Calculated properties

We ran r2SCAN meta-GGA on RbAuF4 in P4/mmm (under an applied pressure of 5 GPa) (remark: doubtful) and found that its distance from gold to the closest atom in its first coordination shell is 1.965 Å.
We ran HSE06+D3 on CaAu2GeS2Se2 in C2 and found that its distance from gold to the closest atom in its first coordination shell is 2.316 Å and its maximum first-shell bond length around gold is 2.433 Å.
When Mo4Au3O12 in Im-3 (+2% (001) biaxial strain) is calculated with r2SCAN meta-GGA (remark: doubtful), the distance from gold to the closest atom in its first coordination shell is 2.322 Å and the maximum first-shell bond length around gold is 2.379 Å.
When Au3Cu7 in C2/m is calculated with r2SCAN meta-GGA, the distance from gold to the closest atom in its first coordination shell is 2.597 Å and the maximum first-shell bond length around gold is 2.806 Å.
When VAu4 in C2/m is calculated with r2SCAN meta-GGA, the distance from gold to the closest atom in its first coordination shell is 2.823 Å and the maximum first-shell bond length around gold is 3.020 Å.